Calculated properties

| formula | system | method | remark | result |
|---|---|---|---|---|
| F adsorbed on Co/Si-terminated CoSi2(110) | 1.2 F atoms/nm², most stable site | rev-vdW-DF2 | - | maximum atomic displacement d_max in the host 0.16 angstrom; host-lattice strain energy 0.12 eV |
| subsurface F interstitial at the Si-terminated IrSi(011) surface | axes b < a < c, 1.3 F atoms/nm², most stable site up to 2.15 Å deep | rev-vdW-DF2 | a host atom moved far off its site | maximum atomic displacement d_max in the host 1.23 angstrom; host-lattice strain energy 1.77 eV |
| subsurface interstitial Si under the Al-terminated Al3Ti(110) surface | 1.4 Si atoms/nm², most stable site 2.15 to 5 Å deep | rev-vdW-DF2 | metastable, as a structure with a displaced host atom lies over 1 eV lower | maximum atomic displacement d_max in the host 1.11 angstrom; host-lattice strain energy 2.77 eV |
| interstitial O atom beneath the Ru(10-10) surface | the most weakly bound atom of an adsorbed layer of 4.3 O atoms/nm² (3 per cell), with the others left on the surface, most stable site 2.15 to 4.3 Å deep | rev-vdW-DF2 | - | Δr_max of the host atoms (due to all O in the cell) 0.35 angstrom; elastic energy stored in the cell's host lattice by all its oxygen atoms 2.21 eV |
| the transition state for diffusion of H into the Ti(0001) surface | 1.9 H atoms/nm², between its most stable site up to 2.15 Å deep and that 2.15 to 4.3 Å deep | rev-vdW-DF2 | magnetic, but relaxed without spin | maximum atomic displacement d_max in the host 0.57 angstrom; host-lattice strain energy 0.37 eV |
| saddle-point configuration for an inward F hop at the (Si,Ti)-terminated TiSi(210) surface | axes b < c < a, 1.0 F atoms/nm², between its most stable site up to 2.15 Å deep and that 2.15 to 4.3 Å deep | rev-vdW-DF2 | the saddle leads to a state with a displaced host atom | maximum atomic displacement d_max in the host 1.14 angstrom; host-lattice strain energy 2.78 eV |
| Si-terminated ZrSi2(021) with C at the transition state for inward diffusion | axes c < a < b, 1.6 C atoms/nm², between its most stable site on the surface and that up to 2.58 Å deep | rev-vdW-DF2 | - | maximum atomic displacement d_max in the host 0.75 angstrom; host-lattice strain energy 0.91 eV |
| subsurface interstitial H under the ferromagnetic Co(0001) surface | the most weakly bound atom of an adsorbed layer of 14.7 H atoms/nm² (7 per cell), with the others left on the surface, most stable site 2.15 to 4.3 Å deep | rev-vdW-DF2 | - | Δr_max of the host atoms (due to all H in the cell) 0.08 angstrom; elastic energy stored in the cell's host lattice by all its hydrogen atoms 0.10 eV |
| H adatom on the Al-terminated NiAl(100) surface | the most weakly bound atom of an adsorbed layer of 10.6 H atoms/nm² (7 per cell), with the others left on the surface, most stable site | rev-vdW-DF2 | - | Δr_max of the host atoms (due to all H in the cell) 0.19 angstrom; elastic energy stored in the cell's host lattice by all its hydrogen atoms 0.24 eV |
| transition state for diffusion of F into the Al-terminated γ-TiAl(110) surface | indices of the four-atom cell, the most weakly bound atom of an adsorbed layer of 4.4 F atoms/nm² (3 per cell), with the others left on the surface, between its most stable site on the surface and that up to 2.15 Å deep | rev-vdW-DF2 | the saddle leads to a state with another adatom moved | Δr_max of the host atoms (due to all F in the cell) 0.66 angstrom; elastic energy stored in the cell's host lattice by all its fluorine atoms 1.69 eV |
| O adsorbed on Ir(111) | the most weakly bound atom of an adsorbed layer of 15.5 O atoms/nm² (9 per cell), with the others left on the surface, most stable site | rev-vdW-DF2 | metastable, as a structure with a displaced host atom lies lower | Δr_max of the host atoms (due to all O in the cell) 0.08 angstrom; elastic energy stored in the cell's host lattice by all its oxygen atoms 0.21 eV |
| transition state for diffusion of Cl into the Ni-terminated δ-Ni2Si(100) surface | axes b < a < c, 1.9 Cl atoms/nm², between its most stable site on the surface and that 2.15 to 4.3 Å deep | rev-vdW-DF2 | a whole plane shifted sideways, so it may depend on the slab's size; the saddle leads to a state with a displaced host atom | maximum atomic displacement d_max in the host 1.03 angstrom; host-lattice strain energy 4.58 eV |
| subsurface interstitial O under the W(110) surface | the most weakly bound atom of an adsorbed layer of 10.5 O atoms/nm² (6 per cell), with the others left on the surface, most stable site 2.15 to 4.3 Å deep | rev-vdW-DF2 | - | Δr_max of the host atoms (due to all O in the cell) 0.34 angstrom; elastic energy stored in the cell's host lattice by all its oxygen atoms 1.92 eV |
| Si-terminated PtSi(011) with N at the transition state for inward diffusion | axes b < a < c, 1.3 N atoms/nm², between its most stable site on the surface and that up to 2.37 Å deep | rev-vdW-DF2 | the saddle leads to a state with a displaced host atom | maximum atomic displacement d_max in the host 0.87 angstrom; host-lattice strain energy 1.81 eV |
| the transition state for diffusion of N into the Al/Ru-terminated RuAl(110) surface | the most weakly bound atom of an adsorbed layer of 5.3 N atoms/nm² (4 per cell), with the others left on the surface, between its most stable site up to 2.15 Å deep and that 2.15 to 4.3 Å deep | rev-vdW-DF2 | - | Δr_max of the host atoms (due to all N in the cell) 0.34 angstrom; elastic energy stored in the cell's host lattice by all its nitrogen atoms 2.10 eV |
| saddle-point configuration for an inward N hop at the (Ni,Si)-terminated NiSi(010) surface | axes b < a < c, 1.7 N atoms/nm², between its most stable site up to 2.15 Å deep and that 2.15 to 4.3 Å deep | rev-vdW-DF2 | the saddle leads to a state with a displaced host atom | maximum atomic displacement d_max in the host 1.87 angstrom; host-lattice strain energy 2.17 eV |
| subsurface interstitial F under the Pt(111) surface | the most weakly bound atom of an adsorbed layer of 4.2 F atoms/nm² (2 per cell), with the others left on the surface, most stable site up to 2.15 Å deep | rev-vdW-DF2 | metastable, as a structure with a displaced host atom lies lower | Δr_max of the host atoms (due to all F in the cell) 1.07 angstrom; elastic energy stored in the cell's host lattice by all its fluorine atoms 2.21 eV |